Calculated properties

HSE06 run on Ge₂As₂Te₅ in P3̄m1, #164 finished: calculated smallest direct gap = 0.632 eV